[HSE06] K2NiF4-type Ba₂ZrO₄, shear strain of +4.5% between the [110] and [001] directions: average nearest-neighbor distance = 2.250 angstrom, distance from barium to the furthest atom in its first coordination sphere = 3.017 angstrom
[HSE06] HfTa₂WO₁₀ (hafnium tantalum tungsten oxide) (P4mm, no. 99), shear strain of +1.8% between the [110] and [001] directions: average nearest-neighbor distance = 1.841 angstrom, distance from tantalum to the closest atom in its first coordination shell = 1.801 angstrom, distance from tantalum to the furthest atom in its first coordination sphere = 1.900 angstrom
[PBEsol] CaLa2TiO6 (R3), on the lattice of CaLa2HfO6: average nearest-neighbor distance = 2.114 angstrom, mean bond length between the Ti site and its 6 nearest neighbours = 2.016 angstrom
[HSE06] BaScAgSe₃ (barium scandium silver selenide) (Cmcm, no. 63), lattice fixed to that of BaYAgSe₃: average nearest-neighbor distance = 2.759 angstrom, mean bond length between the Sc site and its 6 nearest neighbours = 2.856 angstrom
[r2SCAN] ZrTi2NbN4 (R3m), on the lattice of ZrTi2VN4: average nearest-neighbor distance = 2.129 angstrom, mean bond length between the Nb site and its 6 nearest neighbours = 2.175 angstrom
[HSE06] Mn1 O3 Si1 (R-3, no. 148), under biaxial strain of +1.6% in the (0001) plane, other dimensions fixed: average nearest-neighbor distance = 1.849 angstrom, distance from oxygen to the closest atom in its first coordination shell = 1.792 angstrom, distance from oxygen to the furthest atom in its first coordination sphere = 2.080 angstrom
[r2SCAN] intermetallic TaW₅ (Cmmm, no. 65), under uniaxial strain of -3.6% in the [001] direction, other dimensions fixed: average nearest-neighbor distance = 2.685 angstrom, distance from tantalum to the closest atom in its first coordination shell = 2.702 angstrom, distance from tantalum to the furthest atom in its first coordination sphere = 2.770 angstrom
[PBEsol] Au2 Ge1 Hg1 S1 Se2 Te1 (P1, no. 1), lattice fixed to that of Ag₂HgGeTeSSe₂: average nearest-neighbor distance = 2.436 angstrom, mean bond length between the Au site and its 4 nearest neighbours = 2.700 angstrom
[r2SCAN] D022 NbPd₃ (I4/mmm, no. 139), under biaxial strain of -1.5% in the (110) plane, other dimensions fixed: average nearest-neighbor distance = 2.717 angstrom, distance from niobium to the closest atom in its first coordination shell = 2.717 angstrom, distance from niobium to the furthest atom in its first coordination sphere = 2.767 angstrom
[HSE06] Lu2Zr2O7 (Fd-3m), on the lattice of La2Zr2O7: average nearest-neighbor distance = 2.181 angstrom, mean bond length between the Lu site and its 8 nearest neighbours = 2.530 angstrom
[PBEsol] HfMo3C2N2 (P-3m1), on the lattice of NbMo3C2N2: average nearest-neighbor distance = 2.162 angstrom, mean bond length between the Hf site and its 6 nearest neighbours = 2.309 angstrom
[HSE06] WO3 (Pbcn), at 3 GPa (remark: doubtful: two programs disagree under PBEsol): average nearest-neighbor distance = 1.775 angstrom, distance from tungsten to the closest atom in its first coordination shell = 1.752 angstrom, distance from tungsten to the furthest atom in its first coordination sphere = 2.117 angstrom